PBEsol predicts that a CuInP₂S₆-type monolayer of CuScP₂Se₆ (PE phase, fully optimized cell) (remark: not checked against measurements) has a relative energy (polar phase taken as zero) of -6.48 meV per 10-atom cell.